Calculated properties

An O atom (neighbours Ga at 1.81 Å (which has 4 O), Zn at 1.92 Å (4 O), In at 2.07 Å (5 O)) in amorphous phase of In-Ga-Zn-O with 3:2:1 cation stoichiometry (defect-free quenched configuration #2, spectral broadening 1 eV, measured ZnO peak used as the energy calibration standard) was studied in LAK with a full core hole on r²SCAN geometries (remark: such values missed their lab check; a learned potential made the glass), where its O K-edge absorption onset at a cross section of 0.25 Mb equals 532.12 eV, its O K-edge XAS centroid (528–548 eV) equals 538.86 eV, its O K-edge XANES peak energy (peak 1 of 3) equals 534.8 eV, its O K-edge absorption peak energy (2nd of 3 peaks) equals 537.7 eV and its position of the 3rd of 3 oxygen K-edge X-ray absorption peaks equals 546.5 eV.

a shorted capacitor of polar (Pca21) Hf0.5Zr0.5O2 (001) between Ti-ended TiN(111) electrodes (8 cation planes thick, ordered alloy, rock-salt TiN strained to fit the film, abrupt single-domain model, polarization counted from cubic fluorite, with Pt in place of the metal of the electrode's first plane at its top interface) was studied in RPBE on r²SCAN+rVV10 geometries (remark: not checked against measurements; an electrode reconstructed; such voltages were far off in lab checks, mostly with the wrong sign), where its built-in potential difference at zero D field (electron SBH, top minus bottom) equals 1.81 V.

Within HSE06, the P_Si-S_O complex in alpha-quartz SiO2 (charge 0, spin 1/2, about C1 symmetry, nucleus: O with 1 P at 1.59 Å and 1 Si at 1.64 Å, 1.59 Å from the atom with the most spin) (remark: this charge is never the stable one) is found to have a ¹⁷O A-tensor eigenvalue of smallest magnitude of -6.97 MHz, an intermediate-magnitude principal value of the ¹⁷O hyperfine tensor of -8.40 MHz, a largest-magnitude principal value of the ¹⁷O hyperfine tensor of -16.4 MHz and a core contribution to the ¹⁷O Fermi contact term of 1.19 MHz.

Within RPBE on r²SCAN geometries, interstitial Au in amorphous Ru72B28 (initially placed in the largest voids and relaxed, averaged over sites) (remark: not checked against measurements; a learned potential made the glass) is found to have a heat of solution relative to bulk Au of 1.82 eV.